Simulation summary

Compound & Space group & Method & Result \\
\hline
ThAuAl$_2$ & No. 63 & r2SCAN & ρ$_{calc}$ 9.36 g/cm^3; decomposition energy (negative if stable) -27 meV atom⁻¹; cohesive energy (E$_{coh}$) 4.84 eV/atom; electronic DOS g(E$_F$) 0.45 per eV per atom \\
Cu$_2$SnSe$_2$S & No. 9 & r2SCAN & ρ$_{calc}$ 5.46 g/cm^3; decomposition energy (negative if stable) 18 meV atom⁻¹; cohesive energy (E$_{coh}$) 3.55 eV/atom \\
HgZn$_2$Te$_3$ & No. 36 & r2SCAN+rVV10 & ρ$_{calc}$ 6.55 g/cm^3; decomposition energy (negative if stable) 7 meV atom⁻¹; cohesive energy (E$_{coh}$) 2.32 eV/atom \\
Li$_4$Bi$_2$O$_5$ & No. 2 & r2SCAN & ρ$_{calc}$ 6.15 g/cm^3; decomposition energy (negative if stable) 29 meV atom⁻¹; cohesive energy (E$_{coh}$) 3.97 eV/atom \\
Hf$_{24}$ZrGe$_7$O$_{64}$ & No. 111 & r2SCAN & ρ$_{calc}$ 9.41 g/cm^3; decomposition energy (negative if stable) 21 meV atom⁻¹; cohesive energy (E$_{coh}$) 7.18 eV/atom \\
ordered ZnSe$_{0.8}$S$_{0.2}$ & No. 160 & r2SCAN & ρ$_{calc}$ 5.07 g/cm^3; decomposition energy (negative if stable) 8 meV atom⁻¹; cohesive energy (E$_{coh}$) 2.91 eV/atom \\
Bi2ZnO4 & P4/ncc & r2SCAN & ρ$_{calc}$ 8.30 g/cm^3; decomposition energy (negative if stable) 67 meV atom⁻¹; cohesive energy (E$_{coh}$) 3.80 eV/atom \\
BiInTe & Pnma & r2SCAN+rVV10 & ρ$_{calc}$ 7.23 g/cm^3; decomposition energy (negative if stable) -13 meV atom⁻¹; cohesive energy (E$_{coh}$) 2.87 eV/atom \\
SrCa2CdO4 & Cmmm & r2SCAN & ρ$_{calc}$ 4.97 g/cm^3; decomposition energy (negative if stable) 33 meV atom⁻¹; cohesive energy (E$_{coh}$) 4.94 eV/atom \\
Sc$_4$CoZn$_3$ & No. 123 & r2SCAN & ρ$_{calc}$ 5.08 g/cm^3; decomposition energy (negative if stable) 3 meV atom⁻¹; cohesive energy (E$_{coh}$) 3.55 eV/atom; electronic DOS g(E$_F$) 0.59 per eV per atom \\
Ag$_{24}$PdP$_7$Te$_{32}$ & No. 1 & r2SCAN+rVV10 & ρ$_{calc}$ 6.33 g/cm^3; decomposition energy (negative if stable) 103 meV atom⁻¹; cohesive energy (E$_{coh}$) 2.87 eV/atom; electronic DOS g(E$_F$) 0.21 per eV per atom \\
RbSr2Nb3O10 & P4/mmm & r2SCAN & ρ$_{calc}$ 4.93 g/cm^3; decomposition energy (negative if stable) -5 meV atom⁻¹; cohesive energy (E$_{coh}$) 6.31 eV/atom \\
ScHf2N3 & P-3m1 & revTPSS & ρ$_{calc}$ 10.70 g/cm^3; electronic DOS g(E$_F$) 0.25 per eV per atom \\
MgSiF$_6$ & No. 148 & r2SCAN+rVV10 & ρ$_{calc}$ 3.21 g/cm^3; decomposition energy (negative if stable) -73 meV atom⁻¹; cohesive energy (E$_{coh}$) 5.14 eV/atom \\
NiBe$_7$Sn$_8$As$_{16}$ & No. 82 & r2SCAN & ρ$_{calc}$ 5.27 g/cm^3; decomposition energy (negative if stable) 28 meV atom⁻¹; cohesive energy (E$_{coh}$) 3.44 eV/atom \\
BaBiO$_2$Cl & No. 63 & r2SCAN+rVV10 & ρ$_{calc}$ 6.38 g/cm^3; decomposition energy (negative if stable) -61 meV atom⁻¹; cohesive energy (E$_{coh}$) 4.63 eV/atom \\
Ti$_6$C & No. 162 & r2SCAN & ρ$_{calc}$ 4.49 g/cm^3; decomposition energy (negative if stable) 68 meV atom⁻¹; cohesive energy (E$_{coh}$) 5.36 eV/atom; electronic DOS g(E$_F$) 0.57 per eV per atom \\
K$_3$GaS$_3$ & No. 14 & r2SCAN & ρ$_{calc}$ 2.33 g/cm^3; decomposition energy (negative if stable) -27 meV atom⁻¹; cohesive energy (E$_{coh}$) 3.36 eV/atom \\
Zn$_8$MoP$_8$Se$_7$S$_{16}$ & No. 8 & r2SCAN+D4 & ρ$_{calc}$ 3.79 g/cm^3; decomposition energy (negative if stable) 150 meV atom⁻¹ \\
Cd2ZnTe3 & Imm2 & r2SCAN+rVV10 & ρ$_{calc}$ 5.77 g/cm^3; cohesive energy (E$_{coh}$) 2.49 eV/atom \\
Nd3Mg4Ga4 & Immm & r2SCAN & ρ$_{calc}$ 5.30 g/cm^3; decomposition energy (negative if stable) 8 meV atom⁻¹; electronic DOS g(E$_F$) 0.28 per eV per atom \\
BaYCuFeO$_5$ & No. 99 & r2SCAN & ρ$_{calc}$ 6.14 g/cm^3; decomposition energy (negative if stable) -7 meV atom⁻¹; cohesive energy (E$_{coh}$) 5.65 eV/atom \\
Cd$_{11}$Zn$_4$TaTe$_{16}$ & No. 8 & r2SCAN+rVV10 & ρ$_{calc}$ 5.89 g/cm^3; decomposition energy (negative if stable) 102 meV atom⁻¹; cohesive energy (E$_{coh}$) 2.59 eV/atom \\
NiGeSb & No. 61 & r2SCAN+rVV10 & ρ$_{calc}$ 7.92 g/cm^3; decomposition energy (negative if stable) 36 meV atom⁻¹; cohesive energy (E$_{coh}$) 4.07 eV/atom; electronic DOS g(E$_F$) 0.18 per eV per atom \\